Relaxed structures from a DFT study of Se on Si's site at the perfect screw dislocation in Si (Fd-3m)

They can include metastable forms and reference structures, such as a clean host or a free molecule. Learned potentials proposed many of the starting structures, and made any amorphous part.

The defect in the dipole's cell (SeSi575), relaxed in r2SCAN:
576
Lattice="20.3435 -18.8596 1.9249 19.8426 18.8596 -1.9245 0 0 15.3992" pbc="T T T"
Si 28.893 9.82 -0.967
Si 13.284 8.964 -0.682
Si 26.658 9.085 -0.748
Si 24.409 6.013 -0.591
Si 13.279 6.608 -0.622
Si 15.503 9.774 -0.552
Si 22.19 9.857 -0.552
Si 24.413 13.013 -0.582
Si 17.76 5.884 -0.467
Si 19.975 6.696 -0.467
Si 19.97 9.051 -0.502
Si 15.502 12.132 -0.515
Si 22.187 12.213 -0.492
Si 17.72 12.937 -0.446
Si 17.787 3.53 -0.33
Si 17.7 15.292 -0.313
Si 19.911 16.108 -0.295
Si 15.74 0.366 -0.027
Si 39.056 0.388 0.008
Si 19.847 18.459 -0.047
Si 13.576 -0.453 0.052
Si 5.596 0.44 0.082
Si 28.795 0.558 0.301
Si 24.661 -3.505 0.415
Si 13.511 -2.811 0.363
Si 5.485 2.784 0.362
Si 34.52 3.472 0.38
Si 32.301 2.647 0.498
Si 11.325 -3.701 0.644
Si 7.718 3.504 0.614
Si 11.312 -6.019 0.716
Si 26.857 -2.658 0.662
Si 7.711 5.878 0.713
Si 30.013 6.671 0.826
Si 29.148 -9.045 0.936
Si 29.147 -6.683 0.87
Si 30.021 9.031 0.91
Si 9.059 -6.682 1.037
Si 9.928 9.006 0.989
Si 27.758 6.011 1.149
Si 9.927 6.645 1.06
Si 31.36 -5.905 1.202
Si 27.753 3.689 1.213
Si 12.162 9.756 1.201
Si 25.545 9.854 1.227
Si 31.354 -3.53 1.299
Si 14.408 5.845 1.348
Si 25.546 12.218 1.294
Si 6.766 -2.664 1.376
Si 12.204 2.676 1.353
Si 25.49 3.037 1.376
Si 16.629 6.65 1.435
Si 23.312 6.727 1.378
Si 16.623 9.006 1.389
Si 23.313 9.081 1.358
Si 18.843 9.813 1.425
Si 14.379 12.912 1.399
Si 4.546 -3.484 1.497
Si 33.582 -2.803 1.538
Si 14.424 3.487 1.492
Si 21.095 5.92 1.465
Si 18.837 12.167 1.473
Si 21.054 12.974 1.458
Si 10.289 -0.55 1.605
Si 18.91 2.745 1.627
Si 21.116 3.565 1.593
Si 21.027 15.327 1.602
Si 33.459 -0.458 1.812
Se 25.478 0.611 1.809
Si 23.277 -0.395 1.896
Si 2.195 0.417 1.906
Si 12.409 0.353 1.886
Si 18.993 0.396 1.903
Si 35.687 0.36 1.908
Si 16.788 -0.429 1.956
Si 6.677 -0.34 2.029
Si 19.153 -16.12 2.178
Si 21.365 -15.306 2.202
Si 21.32 -3.512 2.229
Si 16.841 -2.781 2.192
Si 21.346 -12.951 2.335
Si 19.106 -6.687 2.347
Si 14.628 -3.588 2.293
Si 23.564 -2.721 2.298
Si 35.648 2.704 2.258
Si 4.359 3.572 2.288
Si 16.88 -12.216 2.37
Si 23.565 -12.152 2.415
Si 16.88 -9.856 2.423
Si 19.104 -9.048 2.386
Si 14.637 -5.943 2.421
Si 21.331 -5.878 2.368
Si 14.655 -13.025 2.457
Si 23.568 -9.795 2.452
Si 25.8 -6.642 2.545
Si 10.159 -2.774 2.511
Si 31.123 3.456 2.529
Si 12.415 -9.09 2.617
Si 25.789 -8.995 2.597
Si 12.421 -6.741 2.628
Si 28.058 -3.552 2.655
Si 8.813 2.865 2.661
Si 31.136 5.829 2.678
Si 28.043 -5.905 2.751
Si 28.76 0.502 2.832
Si 8.712 0.559 2.934
Si 28.894 9.828 2.89
Si 7.937 -5.866 3.03
Si 32.509 -6.753 3.123
Si 28.866 2.818 3.067
Si 11.059 5.844 3.053
Si 26.661 6.716 3.137
Si 26.662 9.075 3.13
Si 7.95 -3.497 3.152
Si 11.062 3.479 3.188
Si 13.283 6.633 3.234
Si 13.277 8.994 3.175
Si 30.257 -2.794 3.253
Si 24.436 5.943 3.293
Si 19.967 9.041 3.347
Si 15.502 9.782 3.3
Si 22.188 9.847 3.3
Si 15.496 12.138 3.335
Si 24.409 13.002 3.258
Si 24.439 3.585 3.415
Si 17.752 5.875 3.382
Si 19.97 6.685 3.384
Si 22.185 12.203 3.356
Si 17.714 12.945 3.406
Si 34.712 -3.591 3.454
Si 3.395 -2.716 3.479
Si 15.563 2.699 3.473
Si 22.231 2.781 3.538
Si 17.777 3.518 3.518
Si 17.692 15.301 3.541
Si 36.923 -2.783 3.552
Si 19.903 16.112 3.561
Si 26.852 -0.568 3.811
Si 3.24 -0.377 3.82
Si 20.116 -0.402 3.846
Si 36.867 -0.43 3.781
Si 15.611 0.358 3.83
Si 22.31 0.436 3.839
Si 39.075 0.386 3.832
Si 19.827 18.461 3.827
Si 13.386 -0.46 3.933
Si 32.476 0.347 3.859
Si 5.407 0.435 3.9
Si 22.492 -16.094 4.101
Si 18.024 -15.345 4.135
Si 17.964 -3.567 4.13
Si 20.179 -2.752 4.116
Si 13.497 -2.804 4.211
Si 30.358 -0.572 4.158
Si 5.472 2.793 4.214
Si 34.502 3.483 4.24
Si 18.003 -12.988 4.274
Si 24.687 -12.936 4.343
Si 20.225 -12.181 4.269
Si 20.222 -9.823 4.313
Si 15.76 -6.728 4.333
Si 22.449 -6.664 4.318
Si 17.98 -5.923 4.263
Si 24.692 -3.513 4.292
Si 13.527 -12.253 4.427
Si 15.756 -9.086 4.363
Si 22.446 -9.023 4.362
Si 24.675 -5.872 4.431
Si 32.276 2.675 4.373
Si 26.911 -12.16 4.518
Si 13.535 -9.896 4.495
Si 26.914 -9.807 4.538
Si 11.264 -3.527 4.458
Si 26.944 -2.794 4.505
Si 7.658 3.679 4.502
Si 11.27 -5.902 4.552
Si 7.67 5.997 4.582
Si 29.156 -6.718 4.738
Si 30.013 6.642 4.672
Si 29.147 -9.069 4.793
Si 9.934 9.009 4.849
Si 30.018 9.008 4.753
Si 9.053 -6.668 4.896
Si 9.924 6.655 4.911
Si 31.405 -6.037 5.041
Si 27.798 5.874 5.014
Si 31.423 -3.718 5.115
Si 27.8 3.495 5.107
Si 12.161 9.768 5.082
Si 25.531 9.873 5.075
Si 25.532 12.227 5.146
Si 6.775 -2.696 5.197
Si 12.214 2.647 5.232
Si 14.407 5.832 5.197
Si 23.31 6.712 5.229
Si 16.624 9.003 5.238
Si 23.311 9.07 5.206
Si 4.552 -3.501 5.335
Si 25.579 2.744 5.32
Si 14.432 3.469 5.346
Si 21.092 5.912 5.315
Si 16.628 6.644 5.286
Si 18.845 9.811 5.273
Si 18.84 12.168 5.319
Si 14.383 12.912 5.26
Si 21.06 12.978 5.305
Si 33.601 -2.816 5.387
Si 21.111 3.557 5.447
Si 21.038 15.334 5.447
Si 8.693 0.528 5.456
Si 18.902 2.74 5.474
Si 25.693 0.394 5.62
Si 33.653 -0.456 5.69
Si 6.572 -0.373 5.734
Si 18.982 0.389 5.724
Si 16.79 -0.434 5.754
Si 23.465 -0.387 5.761
Si 2.192 0.416 5.804
Si 35.819 0.36 5.765
Si 12.305 0.322 5.879
Si 19.159 -16.124 6.021
Si 21.372 -15.316 6.047
Si 16.835 -2.784 6.03
Si 14.623 -3.595 6.136
Si 21.301 -3.535 6.075
Si 23.518 -2.728 6.13
Si 35.663 2.701 6.097
Si 4.356 3.57 6.145
Si 21.35 -12.961 6.183
Si 16.877 -12.214 6.222
Si 19.099 -9.052 6.237
Si 19.097 -6.696 6.198
Si 21.318 -5.891 6.215
Si 14.654 -13.019 6.316
Si 23.57 -12.162 6.265
Si 16.876 -9.856 6.275
Si 23.566 -9.807 6.302
Si 14.636 -5.95 6.261
Si 12.406 -9.093 6.438
Si 25.795 -9.038 6.444
Si 12.411 -6.735 6.429
Si 25.795 -6.682 6.392
Si 8.822 2.749 6.368
Si 31.114 3.474 6.42
Si 28.054 -3.605 6.509
Si 10.169 -2.885 6.504
Si 31.13 5.845 6.541
Si 28.031 -5.946 6.617
Si 30.357 -0.599 6.675
Si 28.891 9.811 6.733
Si 10.271 -0.58 6.783
Si 7.92 -5.863 6.888
Si 11.041 5.84 6.901
Si 26.65 6.72 6.937
Si 32.508 -6.738 7.024
Si 7.92 -3.498 7.03
Si 30.28 -2.909 6.967
Si 11.03 3.472 7.013
Si 13.284 8.961 7.022
Si 26.655 9.071 6.951
Si 28.906 2.747 7.059
Si 24.437 5.914 7.133
Si 13.278 6.606 7.08
Si 15.502 9.774 7.15
Si 22.192 9.851 7.146
Si 24.413 13.012 7.117
Si 24.446 3.551 7.241
Si 17.76 5.879 7.233
Si 19.977 6.689 7.235
Si 19.971 9.046 7.197
Si 15.503 12.131 7.187
Si 22.188 12.21 7.205
Si 34.711 -3.594 7.312
Si 3.414 -2.717 7.321
Si 15.58 2.706 7.331
Si 17.719 12.939 7.254
Si 36.919 -2.781 7.414
Si 22.232 2.763 7.382
Si 17.788 3.525 7.371
Si 17.7 15.294 7.388
Si 19.909 16.112 7.405
Si 32.389 0.312 7.568
Si 22.285 0.411 7.628
Si 13.577 -0.455 7.748
Si 3.369 -0.375 7.678
Si 20.082 -0.405 7.685
Si 26.664 -0.387 7.69
Si 36.867 -0.431 7.68
Si 15.743 0.364 7.669
Si 39.056 0.39 7.706
Si 19.846 18.463 7.652
Si 5.595 0.44 7.782
Si 22.486 -16.091 7.962
Si 18.032 -15.338 7.978
Si 17.95 -3.565 7.978
Si 20.163 -2.755 7.959
Si 28.776 0.525 7.979
Si 18.009 -12.985 8.12
Si 20.228 -12.18 8.114
Si 17.97 -5.922 8.112
Si 24.654 -3.513 8.116
Si 13.511 -2.813 8.06
Si 5.485 2.784 8.062
Si 34.518 3.469 8.081
Si 24.688 -12.935 8.203
Si 20.223 -9.825 8.161
Si 15.751 -9.083 8.214
Si 22.445 -9.023 8.209
Si 15.75 -6.726 8.185
Si 22.442 -6.667 8.164
Si 32.299 2.643 8.198
Si 13.52 -12.233 8.28
Si 13.523 -9.868 8.344
Si 24.666 -5.871 8.264
Si 11.325 -3.704 8.342
Si 26.875 -2.71 8.275
Si 7.718 3.502 8.315
Si 26.905 -12.141 8.419
Si 26.911 -9.793 8.42
Si 11.31 -6.023 8.415
Si 7.711 5.876 8.417
Si 30.013 6.669 8.531
Si 29.158 -6.713 8.597
Si 30.022 9.028 8.61
Si 29.152 -9.067 8.656
Si 9.057 -6.689 8.736
Si 9.928 9.004 8.705
Si 9.927 6.641 8.771
Si 31.367 -5.918 8.907
Si 27.745 3.683 8.922
Si 27.76 6.003 8.851
Si 12.163 9.754 8.906
Si 25.546 9.852 8.923
Si 31.367 -3.543 9.005
Si 14.408 5.843 9.049
Si 23.317 9.07 9.049
Si 25.547 12.217 8.991
Si 6.766 -2.665 9.076
Si 12.204 2.673 9.053
Si 16.628 6.649 9.133
Si 23.32 6.711 9.067
Si 16.624 9.005 9.088
Si 18.843 9.814 9.121
Si 14.38 12.911 9.103
Si 4.546 -3.485 9.196
Si 33.591 -2.807 9.243
Si 25.559 2.792 9.182
Si 14.423 3.485 9.191
Si 21.1 5.91 9.163
Si 18.837 12.169 9.171
Si 21.053 12.98 9.152
Si 10.291 -0.551 9.304
Si 18.912 2.738 9.328
Si 21.121 3.553 9.293
Si 21.027 15.331 9.299
Si 33.474 -0.462 9.513
Si 25.5 0.435 9.529
Si 23.338 -0.383 9.612
Si 2.194 0.419 9.606
Si 12.412 0.351 9.585
Si 18.989 0.389 9.601
Si 35.696 0.36 9.61
Si 16.785 -0.431 9.655
Si 6.678 -0.341 9.728
Si 19.152 -16.118 9.875
Si 21.364 -15.305 9.901
Si 21.286 -3.54 9.92
Si 16.84 -2.784 9.89
Si 21.345 -12.95 10.034
Si 19.093 -6.7 10.045
Si 14.627 -3.589 9.992
Si 23.497 -2.724 9.971
Si 35.653 2.705 9.956
Si 4.359 3.575 9.988
Si 16.878 -12.22 10.069
Si 23.565 -12.149 10.115
Si 16.875 -9.862 10.123
Si 19.097 -9.057 10.085
Si 14.636 -5.944 10.121
Si 21.312 -5.894 10.062
Si 14.654 -13.027 10.156
Si 23.567 -9.791 10.152
Si 25.794 -6.631 10.238
Si 10.161 -2.775 10.21
Si 31.15 3.481 10.241
Si 12.415 -9.091 10.316
Si 25.787 -8.987 10.296
Si 12.421 -6.742 10.327
Si 28.038 -3.494 10.328
Si 28.029 -5.865 10.439
Si 8.814 2.863 10.362
Si 31.151 5.847 10.381
Si 28.795 0.56 10.505
Si 8.714 0.557 10.634
Si 28.895 9.831 10.589
Si 7.938 -5.868 10.728
Si 32.511 -6.755 10.829
Si 28.901 2.868 10.764
Si 11.061 5.839 10.756
Si 26.658 6.724 10.833
Si 26.662 9.08 10.828
Si 7.951 -3.498 10.851
Si 30.251 -2.778 10.94
Si 11.063 3.474 10.89
Si 13.284 6.631 10.936
Si 13.279 8.994 10.877
Si 24.431 5.951 10.991
Si 19.967 9.045 11.041
Si 15.504 9.782 11
Si 22.184 9.859 10.982
Si 15.498 12.138 11.037
Si 22.184 12.211 11.046
Si 24.41 13.003 10.955
Si 24.442 3.598 11.095
Si 17.752 5.875 11.078
Si 19.969 6.69 11.074
Si 17.716 12.945 11.106
Si 34.714 -3.593 11.16
Si 3.395 -2.715 11.178
Si 15.561 2.698 11.171
Si 22.238 2.779 11.238
Si 17.773 3.518 11.212
Si 17.693 15.301 11.242
Si 36.924 -2.782 11.255
Si 19.904 16.113 11.26
Si 26.762 -0.333 11.424
Si 3.241 -0.375 11.519
Si 36.87 -0.429 11.485
Si 15.613 0.357 11.531
Si 22.292 0.43 11.519
Si 39.077 0.388 11.534
Si 19.828 18.462 11.528
Si 13.388 -0.461 11.634
Si 20.106 -0.397 11.556
Si 5.407 0.436 11.599
Si 32.493 0.355 11.556
Si 22.492 -16.091 11.8
Si 18.027 -15.343 11.834
Si 17.961 -3.567 11.832
Si 20.172 -2.749 11.814
Si 30.374 -0.551 11.83
Si 13.499 -2.804 11.912
Si 5.472 2.794 11.913
Si 34.518 3.489 11.942
Si 18.005 -12.986 11.974
Si 24.687 -12.931 12.043
Si 20.226 -12.178 11.969
Si 20.223 -9.82 12.013
Si 15.761 -6.725 12.034
Si 22.444 -6.655 12.013
Si 17.98 -5.922 11.963
Si 24.646 -3.483 11.962
Si 13.538 -12.242 12.126
Si 15.759 -9.082 12.064
Si 22.446 -9.015 12.061
Si 24.667 -5.847 12.118
Si 26.86 -2.65 12.109
Si 32.297 2.682 12.075
Si 26.911 -12.152 12.218
Si 13.54 -9.888 12.195
Si 26.912 -9.796 12.237
Si 11.266 -3.526 12.158
Si 7.658 3.682 12.2
Si 11.271 -5.9 12.252
Si 7.671 6 12.279
Si 29.14 -6.67 12.437
Si 30.02 6.655 12.371
Si 29.137 -9.036 12.493
Si 9.931 9.02 12.539
Si 30.022 9.019 12.453
Si 9.054 -6.666 12.595
Si 9.924 6.662 12.605
Si 31.399 -6.021 12.737
Si 27.801 5.897 12.71
Si 31.406 -3.702 12.813
Si 27.806 3.525 12.804
Si 12.159 9.775 12.778
Si 25.531 9.881 12.772
Si 25.533 12.233 12.845
Si 6.776 -2.695 12.895
Si 12.215 2.644 12.932
Si 14.409 5.831 12.896
Si 23.292 6.761 12.899
Si 16.626 9.003 12.937
Si 23.302 9.105 12.892
Si 4.553 -3.5 13.033
Si 25.564 2.826 13.018
Si 14.433 3.469 13.045
Si 21.086 5.929 13.007
Si 16.629 6.645 12.983
Si 18.847 9.812 12.971
Si 18.842 12.169 13.017
Si 14.381 12.915 12.959
Si 21.062 12.978 13.002
Si 33.592 -2.812 13.087
Si 21.098 3.575 13.127
Si 21.039 15.333 13.145
Si 8.693 0.529 13.155
Si 18.896 2.747 13.169
Si 33.652 -0.453 13.393
Si 6.573 -0.372 13.433
Si 23.461 -0.369 13.446
Si 18.978 0.397 13.428
Si 25.662 0.492 13.354
Si 16.789 -0.431 13.461
Si 2.194 0.416 13.505
Si 35.819 0.362 13.468
Si 12.306 0.321 13.58
Si 19.162 -16.122 13.722
Si 21.374 -15.312 13.748
Si 16.839 -2.781 13.734
Si 14.626 -3.592 13.839
Si 21.302 -3.523 13.776
Si 23.519 -2.708 13.834
Si 35.671 2.704 13.799
Si 4.356 3.573 13.843
Si 21.353 -12.956 13.883
Si 16.883 -12.209 13.923
Si 19.103 -9.047 13.938
Si 19.101 -6.69 13.899
Si 21.323 -5.881 13.916
Si 14.661 -13.013 14.017
Si 23.572 -12.153 13.965
Si 16.88 -9.852 13.976
Si 23.568 -9.796 14.001
Si 14.639 -5.946 13.963
Si 12.41 -9.087 14.138
Si 25.796 -9.016 14.14
Si 12.414 -6.73 14.129
Si 25.791 -6.652 14.083
Si 8.822 2.75 14.066
Si 31.126 3.481 14.115
Si 27.989 -3.461 14.189
Si 10.169 -2.883 14.204
Si 31.134 5.851 14.237
Si 28.004 -5.845 14.297
Si 30.341 -0.581 14.35
Si 10.271 -0.579 14.483
Si 7.921 -5.859 14.587
Si 11.043 5.841 14.594
Si 26.65 6.738 14.634
Si 32.502 -6.729 14.721
Si 7.92 -3.495 14.73
Si 30.254 -2.884 14.658
Si 28.914 2.76 14.748
Si 11.03 3.474 14.709
Si 24.381 3.682 14.861
Si 34.706 -3.591 15.01
Si 3.415 -2.718 15.02
Si 15.58 2.707 15.031
Si 36.916 -2.781 15.113
Si 22.212 2.802 15.064
Si 32.377 0.322 15.262
Si 22.297 0.451 15.305
Si 3.37 -0.375 15.378
Si 20.092 -0.391 15.388
Si 26.685 -0.358 15.363
Si 36.866 -0.431 15.382
Si 22.487 -16.09 15.662
Si 18.038 -15.336 15.68
Si 17.962 -3.557 15.683
Si 20.179 -2.74 15.666
Si 18.012 -12.982 15.822
Si 20.231 -12.176 15.815
Si 17.977 -5.914 15.814
Si 24.689 -12.932 15.901
Si 20.227 -9.82 15.861
Si 15.755 -9.078 15.915
Si 22.449 -9.016 15.911
Si 15.755 -6.72 15.886
Si 22.449 -6.657 15.866
Si 13.524 -12.229 15.979
Si 13.526 -9.864 16.043
Si 24.675 -5.864 15.972
Si 26.906 -12.134 16.115
Si 26.911 -9.784 16.113
